ZrTiAs (space group I4/mmm, No. 139) (external pressure of 15 GPa) was studied in PBEsol, where its density of states N(E) averaged over approximately E$_{F}$ ± 0.2 eV equals 0.522 states/eV per atom. WNbS4 (space group P-6m2) was studied in r2SCAN, where its density of states N(E) averaged over approximately E$_{F}$ ± 0.2 eV equals 0.447 states/eV per atom. MnFe$_{2}$ZnN (space group P4/mmm, No. 123) ((110) plane strained biaxially by +2%, remaining dimensions unchanged) was studied in rMS-RPBEl, where its density of states N(E) averaged over approximately E$_{F}$ ± 0.2 eV equals 0.490 states/eV per atom, its spin polarization near E$_{F}$ equals -52.81 % and its max. atomic spin moment m$_{s}$ equals 3.412 μ_B. Within LDA (VWN), LuHfN (space group P$\bar{6}$m2, No. 187) (using the ScHfN cell parameters) is found to have a density of states N(E) averaged over approximately E$_{F}$ ± 0.2 eV of 0.361 states/eV per atom. Hf3S2Se3Te (space group Cm) (on the lattice of Mo3S2Se3Te) was studied in PBEsol, where its density of states N(E) averaged over approximately E$_{F}$ ± 0.2 eV equals 0.518 states/eV per atom. Within N12, InAl5 (space group P4/mmm) is found to have a density of states N(E) averaged over approximately E$_{F}$ ± 0.2 eV of 0.440 states/eV per atom, a direction-averaged ω$_{p}$ of 11.26 eV, an ω$_{p}$ (basal plane) of 11.47 eV, an ω$_{p}$ ∥ c of 10.84 eV, a (ρλ)_avg over directions of 5.661 10⁻¹⁶ Ω m² and an in-plane ρλ product of 5.464 10⁻¹⁶ Ω m². Within HSE06, ZnHf$_{4}$InC$_{2}$ (space group P$\bar{6}$m2, No. 187) is found to have a density of states N(E) averaged over approximately E$_{F}$ ± 0.2 eV of 0.357 states/eV per atom. Within WC, CdSn3Te4 (space group P4/mmm) is found to have a density of states N(E) averaged over approximately E$_{F}$ ± 0.2 eV of 0.205 states/eV per atom.